formula; symmetry; case; functional; remark; result
rutile GeO2; P42/mnm; +1.5% shear strain between [001] and [110]; SOGGA11; -; "energy relative to the unstrained structure 0.962 meV per atom; shear stress 2.139 GPa"
Mg2Te3O; No. 4; -; r2SCAN meta-GGA; without LO-TO splitting; ω_max(Γ) 681 cm⁻¹
CaNiAsN; No. 129; -; DFT (PBEsol); -; formation energy -0.72 eV per atom
GaAl2P3; No. 119; ε_[001] = -1.2%, uniaxial; DFT (PBEsol); -; computed smallest direct gap 1.608 eV